- interstitial O near the interface of amorphous HfO2 on amorphous Al2O3, 0.9 Å into the amorphous HfO2 from interface 1, bonded to 1 Hf + 1 O at charge +2, bonded to 2 Al + 1 Hf at charge -2: TASK (remark: one site in one model; shallow levels aren't counted; includes a wider rearrangement of the stack; its depth differs with its charge) q(EF = E_VBM), a-HfO2 2 e, equilibrium defect charge in the n-type limit, EF = EC of amorphous HfO2 -2 e
- V_O + H near the interface of a-HfO2 on a-SiO2, 5.5 Å into the a-HfO2 from interface 1: HSE (remark: one site in one model; shallow levels aren't counted; the passivant doesn't stay bonded at the defect) q(EF = E_VBM), a-HfO2 3 e, equilibrium defect charge in the n-type limit, EF = EC of amorphous HfO2 1 e